Computed values

Calculations on BaSb2S4 (P21/c) (at 300 K) with r²SCAN+rVV10 yield a 100 × F_cubic/F_harmonic at classical thermal displacements of 20, a percent 4-phonon contribution to τ⁻¹ of heat-carrying phonons of 11 and a percentage contribution of tunneling to thermal conductivity of 36.